Computed values

When SnBi4As3 [R3m] is calculated with DFT-r2SCAN, the rigidity modulus is 14 GPa and the Young's modulus is 36 GPa.
We ran DFT-r2SCAN on BiNb3S6 [P6322] and found that its rigidity modulus is 50 GPa and its Young's modulus is 125 GPa.
We ran r²SCAN+rVV10 on CdI2-type MgI2 and found that its rigidity modulus is 11 GPa and its Young's modulus is 27 GPa.
We ran r²SCAN+rVV10 on NbVTe2Cl6O2F8 [Pm] and found that its rigidity modulus is 13 GPa and its Young's modulus is 33 GPa.
We ran DFT-PBEsol on Li13Mg3Pd5Ge5Te3 [R3m] and found that its rigidity modulus is 27 GPa and its Young's modulus is 70 GPa.
We ran DFT-r2SCAN on Cs2CrH5 [P4/mmm] and found that its rigidity modulus is 13 GPa and its Young's modulus is 31 GPa.
We ran DFT-r2SCAN on KMgPO4 [P2_1] and found that its rigidity modulus is 21 GPa and its Young's modulus is 55 GPa.
We ran DFT-PBEsol on half-Heusler ZrPtSn and found that its rigidity modulus is 69 GPa and its Young's modulus is 179 GPa.
We ran DFT-r2SCAN on LiCu2Mn6Te9 [Imm2] and found that its rigidity modulus is 8 GPa and its Young's modulus is 24 GPa.
When HfTiB4 [P6/mmm] is calculated with DFT-r2SCAN, the rigidity modulus is 259 GPa and the Young's modulus is 582 GPa.
When Ti2WSi6 [C222] is calculated with DFT-r2SCAN, the rigidity modulus is 151 GPa and the Young's modulus is 353 GPa.
When MoB4 [P6_3/mmc] is calculated with DFT-r2SCAN, the rigidity modulus is 223 GPa and the Young's modulus is 533 GPa.
We ran DFT-r2SCAN on Hf3Ti2SnB8 [P-6m2] and found that its rigidity modulus is 186 GPa and its Young's modulus is 434 GPa.
We ran r²SCAN+rVV10 on LiZn3AlO8H8Br4Cl2 [P1] and found that its rigidity modulus is 11 GPa and its Young's modulus is 29 GPa.
We ran DFT-r2SCAN on Al2TeO6 [P42/mnm] and found that its rigidity modulus is 147 GPa and its Young's modulus is 363 GPa.
We ran DFT-r2SCAN on Lu2WO6 [P2/c] and found that its rigidity modulus is 85 GPa and its Young's modulus is 221 GPa.